When KCd(OCN)3 (Pnma) is measured, the density is 2.65 g/cm³. When orthorhombic KCd(OCN)3 (Pnma) is calculated with r2SCAN+rVV10, the density ρ is 2.81 g/cc, the E_compound − E_competing phases is 77 meV/atom and the crystal binding energy relative to isolated atoms is 5.22 eV per atom.
When hexagonal Na6ZnO4 (P63mc) is calculated with r2SCAN+rVV10, the density ρ is 3.15 g/cc, the E_compound − E_competing phases is -11 meV/atom and the crystal binding energy relative to isolated atoms is 3.30 eV per atom.
We ran r²SCAN on tetragonal Si2BP (I-42d) and found that its density ρ is 2.67 g/cc, its E_compound − E_competing phases is 38 meV/atom and its crystal binding energy relative to isolated atoms is 4.93 eV per atom.
When orthorhombic Zr7In3N2 (Cmmm) is calculated with GGA-PBEsol, the density ρ is 7.56 g/cc, the E_compound − E_competing phases is 50 meV/atom and the electronic density of states at the Fermi level N(EF) is 0.61 per eV per atom.
We ran r²SCAN on double perovskite Sr2CrNbO6 and found that its density ρ is 5.65 g/cc, its E_compound − E_competing phases is -66 meV/atom and its crystal binding energy relative to isolated atoms is 6.14 eV per atom.
We ran r²SCAN on tetragonal Zr2Rh (I4/mcm) and found that its density ρ is 7.95 g/cc, its E_compound − E_competing phases is 7 meV/atom, its crystal binding energy relative to isolated atoms is 6.19 eV per atom and its electronic density of states at the Fermi level N(EF) is 1.35 per eV per atom.
We ran r2SCAN+rVV10 on Bi2MgO6 (P42/mnm) and found that its density ρ is 7.88 g/cc and its crystal binding energy relative to isolated atoms is 4.12 eV per atom.
Experimentally, CaSeO4 (tetragonal, I41/a) has a density of 3.93 g/cm³. We ran r²SCAN on monazite-type CaSeO4 and found that its density ρ is 3.87 g/cc, its E_compound − E_competing phases is 8 meV/atom and its crystal binding energy relative to isolated atoms is 4.47 eV per atom.
When Pt3Cu2 (R-3m) is calculated with r²SCAN, the density ρ is 16.94 g/cc, the E_compound − E_competing phases is 19 meV/atom, the crystal binding energy relative to isolated atoms is 5.11 eV per atom and the electronic density of states at the Fermi level N(EF) is 0.79 per eV per atom.
When AuI3 (P21/c) is calculated with r2SCAN+rVV10, the density ρ is 6.47 g/cc, the E_compound − E_competing phases is -22 meV/atom and the crystal binding energy relative to isolated atoms is 2.09 eV per atom.
We ran r2SCAN+rVV10 on monoclinic SrCaLaBiO6 (Pc) and found that its density ρ is 6.25 g/cc and its crystal binding energy relative to isolated atoms is 5.45 eV per atom.
When tetragonal Sc16MnAl47 (I4/mmm) is calculated with GGA-PBEsol, the density ρ is 3.15 g/cc, the E_compound − E_competing phases is 8 meV/atom and the electronic density of states at the Fermi level N(EF) is 0.35 per eV per atom.
We ran r²SCAN on orthorhombic DyRhZn (Pnma) and found that its density ρ is 9.93 g/cc, its E_compound − E_competing phases is -24 meV/atom and its electronic density of states at the Fermi level N(EF) is 0.44 per eV per atom.
We ran r2SCAN+rVV10 on orthorhombic U2Tc (Fmmm) and found that its density ρ is 17.46 g/cc, its E_compound − E_competing phases is -39 meV/atom, its crystal binding energy relative to isolated atoms is 6.32 eV per atom and its electronic density of states at the Fermi level N(EF) is 1.39 per eV per atom.
When cubic K5(CN2)3 (Im-3m) is calculated with r²SCAN, the density ρ is 2.08 g/cc, the E_compound − E_competing phases is 67 meV/atom, the crystal binding energy relative to isolated atoms is 4.46 eV per atom and the electronic density of states at the Fermi level N(EF) is 0.82 per eV per atom.
We ran r2SCAN+rVV10 on tetragonal AgAlGeSe4 (I-4) and found that its density ρ is 5.00 g/cc, its E_compound − E_competing phases is -10 meV/atom and its crystal binding energy relative to isolated atoms is 3.65 eV per atom.